DFT results

Calculations on Ba$_{2}$SbAs (Cm) with vdW-DF-cx (remark: doubtful: it includes the strain energy of another functional's geometry) yield an E$_{mix}$ (ref. BaSb and BaAs, both C2/m) of 21.88 meV per atom.